DFT results

According to r2SCAN+D3(BJ)-ATM, a Sn-on-S substitution (site 1 of 2) in 4H-ZnS (1 in 16) has a substitution energy E_sub of 4.86 eV.